DFT results

PET-OMat-S (machine-learned potential) gives Co3Rh2PtNi2 [Cm] an aggregate shear-wave velocity V<sub>S</sub> of 2.834 km/s and a Debye temperature (elastic) of 404.5 K.

PET-OMAD-S (machine-learned potential) gives Cd4ZnHgS3Te3 [Cm] an aggregate shear-wave velocity V<sub>S</sub> of 1.630 km/s and a Debye temperature (elastic) of 179.5 K.

EAM (force field) gives CoPt<sub>4</sub>Cu<sub>7</sub> [P2/m] an aggregate shear-wave velocity V<sub>S</sub> of 1.809 km/s and a Debye temperature (elastic) of 263.8 K.

PET-MAD-S 1.6 (machine-learned potential) gives Mg<sub>3</sub>ZnCd<sub>6</sub>S<sub>2</sub>Te<sub>8</sub> [P1] an aggregate shear-wave velocity V<sub>S</sub> of 1.725 km/s and a Debye temperature (elastic) of 182.3 K.

PET-MAD-S 1.6+D3(BJ) (machine-learned potential) predicts that SnSiGeSe<sub>6</sub> [C2] has an aggregate shear-wave velocity V<sub>S</sub> of 1.789 km/s and a Debye temperature (elastic) of 196.1 K.

GGA-PBEsol gives Zr3TiPt4Pd8 [I4/mmm] an aggregate shear-wave velocity V<sub>S</sub> of 2.811 km/s and a Debye temperature (elastic) of 375.1 K.

PET-OMat-S (machine-learned potential) gives K2Al2Se3S [P1] an aggregate shear-wave velocity V<sub>S</sub> of 1.665 km/s and a Debye temperature (elastic) of 176.2 K.

MACE-MPA-0 (machine-learned potential) gives SrCa<sub>3</sub>Pd<sub>2</sub>Ni<sub>2</sub>As<sub>8</sub> [Cm] an aggregate shear-wave velocity V<sub>S</sub> of 1.888 km/s and a Debye temperature (elastic) of 231.6 K.